Simulation summary

Q: What does r²SCAN give for the Ca2AuO2Br(11-20) surface (R-3m, rhombohedral) (7.5 Å film)?
A: The electron affinity is 1.58 eV.

Q: What does sX-LDA give for the (010) surface of InGaAsSb (Cm) (4.3 Å film)?
A: The electron affinity is 3.87 eV.

Q: What does r2SCAN+D3(BJ) give for a two-dimensional (2D) nanosheet of MoSSe (Pmmn, orthorhombic) (4 layers)?
A: The electron affinity is 4.29 eV.

Q: What does HSE06 give for the GaAl4PAs4(100) surface (Imm2, orthorhombic) (4.0 Å film)?
A: The electron affinity is 3.44 eV.